Simulation summary

formula	space group	system	expt.	theory	remark	surface energy [J/m2]
fcc cobalt metal(0 0 1) surface	-	13.9 Å thick layer	Co (Fm-3m): mean surface energy = 1.95 J/m² (solid at melting point)	PET-OMat-S (machine-learned potential)	-	2.6
tetragonal Ba4In2S5Te2(1 0 0) surface	P4/mbm, No. 127	4.2 Å thick layer	-	PET-OMat-S (machine-learned potential)	-	0.4
trigonal CSi3(11-20) surface	P3m1, No. 156	8.4 Å thick layer	-	PBEsol	-	0.7
tetragonal lanthanum orthoniobate(0 0 1) surface	I4_1/a, No. 88	5.9 Å thick layer	-	TPSS	doubtful: it includes the strain energy of another functional's geometry	0.6
tetragonal Pt-Pb compound PtPb4(1 0 0) surface	P4/nbm, No. 125	10.0 Å thick layer	-	PET-OMat-S (machine-learned potential)	-	0.5
MgAl4	C2/m	(001) surface, 18.7 Å film	-	MEAM (force field)	-	0.8
hexagonal close-packed metallic silver(0001) surface	-	14.1 Å thick layer	Ag (Fm-3m): mean surface energy = 1.14 J/m² (crystal-vapor)	SCC-DFTB (tight binding)	-	1.1
cubic Ni-Cu compound NiCu2(1 1 1) surface	Fm-3m, No. 225	19.0 Å thick layer	-	MEAM (force field)	-	0.9